Simulation summary

## bilayer of H-WSTe (S-W-Te from the bottom) on H-WSTe (Te-W-S from the bottom) in AbA BcB stacking, site letters run upward through the stack, cations lowercase and anions uppercase
r²SCAN+rVV10 results
remark: not checked against measurements
theoretical band-gap energy: 0.6 eV

## amorphous In-Ga-Zn oxide (In:Ga:Zn = 1:3:2), O atom (bonded to 1 In, 1 Ga and 1 Zn at 1.82 to 2.24 Å), defect-free, quenched sample 6
r²SCAN with semicore states results
remark: such values missed their lab check; a learned potential made the glass
¹⁷O C_Q: 2.73 MHz

## isolated neutral Si–Fe diatomic system, head-on approach along the lowest potential curve found, at the stated c.m. energy
scalar-relativistic CCSD(T) results
remark: not checked against measurements
minimum approach distance at an energy of 3000 eV: 0.2974 Å

## OH-terminated α-cristobalite SiO₂(101) with 4.9 single Si-OH groups per nm², band of the torsion of OH bonded to Zr (one mode per cell) at the reacting site after the step Zr-O-H* + Hf(NMe2)4 → Zr-O-Hf(NMe2)3* + HNMe2 (earlier: ZrCl4 binds at O-H and loses Cl as HCl, then H2O replaces the grafted group's Cl with OH, releasing HCl (three times)), computational cell 1.6 nm² in area
r²SCAN+rVV10 results
remark: such values missed their lab check in r2SCAN+rVV10; the product may have lower forms; less sure, as it couples to atoms that were held
wave number (harmonic): 354 1/cm

## amorphous gallium-zinc oxide (1:1 Ga:Zn), Ga atom (neighbours O at 1.83, 1.85, 1.86 and 1.88 Å; nearest metal Zn at 3.01 Å; 6.36 Å from the defect) at an O vacancy holding one H (charge 0; as H on metal; the missing O was bonded to 2 Ga and 2 Zn; nearest metals Zn at 1.8 Å, Ga at 2.1 Å, Zn at 2.6 Å, Ga at 2.8 Å and Zn at 3.1 Å)
LAK on r²SCAN geometries results
remark: not checked against measurements; a learned potential made the glass; it may ionize in a larger cell; the isotropic part lacks core polarization; this form is never the stable one in HSE06
⁶⁹Ga isotropic hyperfine coupling constant: 65.8 MHz
⁶⁹Ga hyperfine tensor eigenvalue closest to zero: 65.3 MHz
principal value of A(⁶⁹Ga) with the second-largest magnitude: 65.8 MHz
principal value of A(⁶⁹Ga) with the largest magnitude: 66.2 MHz

## In-Ga-Zn oxide (amorphous, 3:1:2 metal atomic ratio), O atom (of those within 4 Å) whose 1s level changes most at an O vacancy (charge +2)
r²SCAN with a full core hole results
remark: such values missed their lab check; a learned potential made the glass; some sites aren't minima in HSE06; some sites include a lasting rearrangement of the glass
O K-edge XAS center-of-mass shift vs. the same atom with no defect (avg. of 29 sites): -0.07 eV
change in centroid energy of an atom's O K-edge absorption on introducing the defect, lowest of 29 sites: -0.90 eV
highest value over 29 sites of the oxygen K-edge X-ray absorption centroid shift, referenced to the same atom without the defect: 0.61 eV
spread (1 s.d.) of the shift in the centre of gravity of the O K-edge absorption among 29 sites: 0.28 eV
mean O K-edge center-of-mass shift with respect to the defect-free structure at the same site, 6 sites bonded to 2 In, 1 Ga and 1 Zn: -0.15 eV
O K-edge XAS center-of-mass shift vs. the same atom with no defect (avg. of the 5 sites with 2 O–In and 2 O–Zn bonds): -0.03 eV

## wurtzite gallium mononitride, Fe at the Ga position paired with B at the Ga position, global-minimum configuration found for each charge state
hybrid DFT (HSE06) results
remark: a charge isn't stable at this strain; not checked against measurements
defect level E(+1/0) − Ev, (001) biaxial strain of -2%: -0.038 eV

## In-Ga-Zn oxide (amorphous, 3:1:1 metal atomic ratio), O atom (of those within 4 Å) whose 1s level changes most at an O vacancy (charge +2)
HSE06 on r²SCAN geometries results
remark: such values missed their lab check; a learned potential made the glass; some sites aren't minima in HSE06; some sites include a lasting rearrangement of the glass
mean magnitude of the ¹⁷O quadrupolar coupling constant C_Q over 34 sites: 3.72 MHz
lowest absolute value of C_Q(¹⁷O) across 34 sites: 1.26 MHz
unsigned ¹⁷O QCC (C_Q), max. over 34 sites: 7.18 MHz
spread (1 s.d.) in the absolute value of the nuclear quadrupole coupling constant C_Q of ¹⁷O among 34 sites: 1.52 MHz
average absolute quadrupolar coupling constant C_Q of O-17, 5 sites bonded to 2 In, 1 Ga and 1 Zn: 3.14 MHz

## α-beryllium monoxide, interstitial Ag atom, at the global minimum of its migration energy profile
DFT-PBEsol results
remark: a rival form or path lies close; not checked against measurements
defect relaxation volume for q = 0: 24.1 Å^3

## a-InGaZnO₄ terminated by OH at an areal density of 6.9 nm⁻², band of the O-H stretch of OH bonded to Ga (one mode per cell) at the reacting site after the step O-SiH3* + H2O → O-SiH2(OH)* + H2 (earlier: SiH3(NiPr2) binds at O-H and loses NiPr2 as HNiPr2), computational cell 1.2 nm² in area
rev-vdW-DF2 results
remark: such values missed their lab check in r2SCAN+rVV10; one small patch, and a learned potential made the glass; the product may have lower forms
wave number (harmonic): 3667 1/cm

## SiF4 adsorbed on bare Pd(111), coverage 0.95 per nm², intact
r²SCAN+rVV10 results
remark: this method missed its lab check
energy of adsorption, negative when adsorption is favorable: -0.38 eV

## amorphous indium-zinc oxide (1:2 In:Zn), nearest metal to an H on metal at an O vacancy holding two H (charge 0)
LAK ΔSCF on r²SCAN geometries results
remark: not checked against measurements; a learned potential made the glass; some sites include a lasting rearrangement of the glass
Zn 2p core-level shift (CLS) averaged over 13 Zn sites and referenced to the mean Zn binding energy in the defect-free film: 0.12 eV
min. ΔBE(Zn 2p) (13 Zn sites, vs. mean Zn BE of the defect-free film): -0.24 eV
highest zinc 2p binding-energy shift among the 13 sites occupied by zinc, with that element's mean in the defect-free film taken as zero: 0.74 eV
1-sigma scatter of the Zn 2p core-electron binding energy shift (ΔCEBE) across 13 sites where the atom concerned is zinc: 0.23 eV
mean Zn 2p binding-energy shift of the 9 sites coordinated by 3 O and 1 H, referenced to the mean for Zn in the defect-free film: 0.18 eV
mean Zn 2p binding-energy shift of the 3 sites coordinated by 4 O and 1 H, referenced to the mean for Zn in the defect-free film: 0.08 eV

## In-Ga-Zn oxide (amorphous, 10:1:1 metal atomic ratio), O atom (bonded to 3 In; 3.86 Å from the defect) at interstitial H (charge -1; as H on metal; nearest metals In at 1.9 Å, In at 2.1 Å, Ga at 2.3 Å, Ga at 2.6 Å and In at 2.8 Å)
HSE06 on r²SCAN geometries results
remark: such values missed their lab check; a learned potential made the glass; usually not the lowest form at this charge
¹⁷O C_Q: 5.52 MHz

## CH₃CH₂I* → C₂H₅* + I* step on the (0001) facet of Ru precovered with 1.3 DMBD per nm², 1.59 nm² cell, dmbd: 2,3-dimethylbutadiene
harmonic transition-state theory on r²SCAN+rVV10//rev-vdW-DF2 results
remark: the same calculation in rev-vdW-DF2 missed its lab check on clean surfaces' barriers; any barrier to entering the layer is left out; further bonds break past the saddle
log₁₀ of the reaction probability per gas-surface collision at 300 °C, without blocking by the layer: 0.0

## amorphous indium-zinc oxide (2:1 In:Zn), O atom (bonded to 2 In and 2 Zn; 3.18 Å from the defect) at an O vacancy with one H 2.5 Å away (charge -1; as H on metal; the missing O was bonded to 4 In; the metals nearest to the vacant site are In at 1.6 Å, In at 1.9 Å, In at 2.4 Å, In at 2.6 Å and Zn at 3.6 Å)
DFT (r2SCAN) results
remark: not checked against measurements; a learned potential made the glass; it may ionize in a larger cell; metals trap two of the electrons, and in HSE06 such forms are almost never as stable as charge +1; without the cell's charged background, about 0.2 eV higher per unit of positive charge; with the core hole its sign may differ
O 1s binding energy shift in the initial-state approximation, relative to the O mean in the pristine film: 0.21 eV
O 1s BE shift (initial state only, same atom, defective minus pristine): 0.07 eV

## cation-codoped polar orthorhombic Hf₀.₅Zr₀.₅O₂ containing La (6.25% of cation sites) and Ta (6.25% of cation sites), ε_biax = +2%, (001) film, one Hf₁₄Zr₁₄La₂Ta₂O₆₄ SQS, monodomain, axes: 1 long, 3 along P (P = 0 in fluorite)
r²SCAN+rVV10 results
remark: not checked against measurements
piezoelectric modulus d33,f of a laterally clamped film along the surface normal: -7.72 pm/V